Computed values

BiCoO(AsO4) (P-1) was studied in r²SCAN+U shifted to the HSE06 gap, where its n_∞ equals 2.04, its ε_inf equals 4.16, its real part of the complex refractive index at 589 nm equals 2.09, its optical anisotropy Δn in the long-wavelength limit equals 0.050, its Δn at 589 nm equals 0.054 and its Abbe value equals 26.

TlVO2(SO4)·3H2O (P2_1) was studied in r²SCAN shifted to the HSE06 gap, where its n_∞ equals 1.79, its ε_inf equals 3.21, its real part of the complex refractive index at 589 nm equals 1.83, its optical anisotropy Δn in the long-wavelength limit equals 0.119, its Δn at 589 nm equals 0.130 and its Abbe value equals 27.

SrBr2·2H2O (C2/m) was studied in r²SCAN+rVV10 shifted to the HSE06 gap, where its n_∞ equals 1.61, its ε_inf equals 2.59, its real part of the complex refractive index at 589 nm equals 1.63, its optical anisotropy Δn in the long-wavelength limit equals 0.082, its Δn at 589 nm equals 0.088 and its Abbe value equals 41.

Within r²SCAN shifted to the HSE06 gap, NaRaSc(BO3)2 (R-3) is found to have a n_∞ of 1.73, an ε_inf of 3.00, a real part of the complex refractive index at 589 nm of 1.75, an optical anisotropy Δn in the long-wavelength limit of 0.058, a Δn at 589 nm of 0.062 and an Abbe value of 51.

C26H18Cl2N2Pd (P-1) was studied in r²SCAN+rVV10 shifted to the HSE06 gap, where its n_∞ equals 1.98, its ε_inf equals 3.94, its real part of the complex refractive index at 589 nm equals 2.15, its optical anisotropy Δn in the long-wavelength limit equals 0.629, its Δn at 589 nm equals 0.801 and its optical absorption edge at 1 μm⁻¹ (direct transitions only) equals 2.57 eV.

Within r²SCAN+rVV10 shifted to the HSE06 gap, RbCaICl2 (P4/mmm) is found to have a n_∞ of 1.71, an ε_inf of 2.91, a real part of the complex refractive index at 589 nm of 1.74, an optical anisotropy Δn in the long-wavelength limit of 0.027, a Δn at 589 nm of 0.031 and an Abbe value of 34.

the iron chromium oxide Fe2CrO5 (Cmcm) was studied in r²SCAN+U shifted to the HSE06 gap, where its n_∞ equals 2.34, its ε_inf equals 5.48, its real part of the complex refractive index at 589 nm equals 2.67, its optical anisotropy Δn in the long-wavelength limit equals 0.073, its Δn at 589 nm equals 0.442 and its optical absorption edge at 1 μm⁻¹ (direct transitions only) equals 2.18 eV.

Rb6InP3S14 (C2/c) was studied in r²SCAN+rVV10 shifted to the HSE06 gap, where its n_∞ equals 2.05, its ε_inf equals 4.20, its real part of the complex refractive index at 589 nm equals 2.13, its optical anisotropy Δn in the long-wavelength limit equals 0.133, its Δn at 589 nm equals 0.156 and its Abbe value equals 16.